dissociation of adsorbed CH3CH(CH3)CH3 into adsorbed CH3CH(CH2)CH3 and H on the Al/Ir-terminated IrAl(110) surface | RPBE//rev-vdW-DF2 (remark: not checked against measurements) | reaction energy (each species adsorbed separately): 0.25 eV
NiCl2(10-14), reaction Ni(NH2)* + Cl* → Ni vacancy + NiCl(NH2)(g) at a top Ni atom (originally bonded to 5 Cl), 1.44 nm² cell | RPBE//r²SCAN+rVV10 (remark: not checked against measurements) | desorption energy of the etch product: 1.65 eV